4H-SiC, Al-Be pair (Al_Si–Be_Si), 4H polytype, charge -1, spin 1, on the hexagonal site of Si and the hexagonal site of Si, about C1 symmetry, nucleus: Be with 3 C at 1.78 to 1.90 Å, part of the defect, 2.19 Å from the atom with the most spin by HSE06 (remark: the ground state is unsure) -> smallest-magnitude principal ⁹Be hyperfine value 2.80 MHz, ⁹Be hyperfine eigenvalue with the intermediate magnitude 3.60 MHz, ⁹Be hyperfine tensor principal value of greatest absolute size 5.48 MHz